First-principles data

Crystal; Space group; System; Method; Remark; Result
amorphous In-Ga oxide (In:Ga = 1:2); -; "O atom (bonded to 3 In and 1 Ga; 2.64 Å from the defect) at an O vacancy holding one H (charge -1; as H on metal; the missing O was bonded to 1 In and 2 Ga; nearest metals Ga at 1.5 Å, In at 1.6 Å, Ga at 2.3 Å, Ga at 3.3 Å and In at 3.4 Å)"; HSE06 on r2SCAN geometries; "such values missed their lab check; a learned potential made the glass; metals trap two of the electrons, and in HSE06 such forms are almost never as stable as charge +1"; C_Q(¹⁷O) 3.00 MHz
VN; No. 187; K dissolved, element-rich limits at μ_i = μ_i(pure element) or where a vacancy formation energy reaches zero, other compounds neglected; RPBE on r2SCAN geometries; "the same calculation in r2SCAN missed its lab check; a structure wasn't relaxed in its final electronic state; this route is in doubt"; "equilibrium activation energy Q for diffusion via V vacancies in the V-rich limit, measured from its lowest-energy site 5.66 eV; equilibrium activation energy Q for diffusion via V vacancies in the N-rich limit, measured from its lowest-energy site 3.71 eV"
amorphous Ga2O3; -; O atom (neighbours Ga at 1.85 Å (which has 4 O), Ga at 1.87 Å (4 O), Ga at 1.93 Å (4 O)), defect-free, quenched sample 6, 1 eV broadening, energy scale calibrated to ZnO's measured peak; r2SCAN with half a core hole; "such values missed their lab check; a learned potential made the glass"; "oxygen K-edge photoabsorption onset (defined by σ reaching 0.25 Mb) 533.30 eV; spectral centroid E_c of the oxygen K-edge absorption in the range 528 to 548 eV 539.37 eV; oxygen K-edge absorption peak energy (1st of 3 peaks) 534.7 eV; position of the 2nd of 3 oxygen K-edge absorption peaks 537.8 eV; photon energy at the 3rd of 3 O K-edge absorption maxima 542.8 eV"
amorphous In-Ga oxide (In:Ga = 2:1); -; "O atom (bonded to 4 In; to 3 In without the defect; 2.53 Å from the defect) at an O vacancy (charge +2; the missing O was bonded to 2 In and 1 Ga; nearest metals Ga at 1.9 Å, In at 2.5 Å, In at 2.8 Å, In at 3.2 Å and In at 3.6 Å)"; r²SCAN; "such values missed their lab check; a learned potential made the glass; includes a lasting rearrangement of the glass; the sign means little, as η is near 1"; "C_Q(¹⁷O) -2.55 MHz; EFG asymmetry parameter η 0.98"